Simulation summary

When an atomically thin sheet of BiSbSeTe2 (P2/m) (1L) is calculated with optB88-vdW, the E_vac − E_CBM is 4.56 eV.